Computed values

We ran DFT (r2SCAN) on an O atom (bonded to 2 In and 1 Ga; 3.98 Å from the defect) at an O vacancy (charge +2; the missing O was bonded to 1 In, 1 Ga and 1 Zn; nearest metals In at 2.4 Å, Zn at 2.5 Å, Ga at 3.0 Å, Ga at 3.4 Å and Zn at 3.8 Å) in amorphous InGaZnO4 of low density (4.75 g/cm³) (remark: such values missed their lab check; a learned potential made the glass; includes a lasting rearrangement of the glass) and found that its ¹⁷O QCC (C_Q) is 4.79 MHz and its electric field gradient asymmetry parameter is 0.28.